First-principles data

Crystal	Space group	Method	Result
trigonal AgCu2Se2	P-3m1, No. 164	r²SCAN+rVV10	principal EFG component V_zz at the Se site -8.90 ×10²¹ V/m²; asymmetry parameter of the electric field gradient at Se 0.01
monoclinic C6H2Cl3I	P2_1/c, No. 14	r²SCAN+rVV10	principal EFG component V_zz at the I site 121 ×10²¹ V/m²; asymmetry parameter of the electric field gradient at I 0.11; I quadrupolar coupling constant C_Q (absolute value) 2009 MHz; highest-frequency I NQR line 601 MHz
monoclinic C18H16O2	P2_1/c, No. 14	r²SCAN+rVV10	principal EFG component V_zz at the O site -18.7 ×10²¹ V/m²; asymmetry parameter of the electric field gradient at O 0.37; O quadrupolar coupling constant C_Q (absolute value) 11.6 MHz; highest-frequency O NQR line 3.38 MHz
C9H13ClN2O5	P-1	r²SCAN+rVV10	principal EFG component V_zz at the Cl site 0.39 ×10²¹ V/m²; asymmetry parameter of the electric field gradient at Cl 0.96; Cl quadrupolar coupling constant C_Q (absolute value) 0.775 MHz; highest-frequency Cl NQR line 0.444 MHz